PBEsol+SOC predicts that RhSeSO8 [Cm] has a net magnetization of 0.09 μB per atom.
r²SCAN+rVV10 predicts that ZrPtSi3 [P2/m] (on the lattice of ZrNiSi3) has a N(E) within ~0.2 eV of EF of 0.202 states/eV per atom.
r²SCAN gives Sc4Pd3 [R-3m] a compression modulus of 96 GPa.
GGA-PBEsol predicts that Pd4Mg3Al [Im-3m] has a cell volume per atom of 15.0 A^3/atom.
GGA-PBEsol gives LaCoGa2 [Cmcm] a cell volume per atom of 19.0 A^3/atom.
r²SCAN+D3(BJ) predicts that C6H10Br2N2Pt [P2_1/c] has a calculated E_gap of 2.97 eV.
GGA-PBEsol predicts that TiNbMo3Al3 [Pmm2] has a N(E) within ~0.2 eV of EF of 0.671 states/eV per atom.
PET-OMat-S (machine-learned potential) predicts that Hf3MnCo2 [P-3m1] (remark: without LO-TO splitting) has a top zone-centre optical mode of 230 cm-1.